Calculated properties

Formula  Space group  System  Method  Result
Hf1 Ta1  Pm-3m, #221  -0.75% biaxial strain in the (001) plane  DFT-HSE06  density of states within about 0.2 eV of the Fermi level 1.628 states/eV per atom; mean Fermi velocity 4.616 10⁵ m/s; energy relative to the unstrained cell -5.331 meV/atom; mean in-plane stress, positive in tension 2.248 GPa
Al1 C2 Nb4 Zn1  P-6m2, #187  -  optB88-vdW  density of states within about 0.2 eV of the Fermi level 0.482 states/eV per atom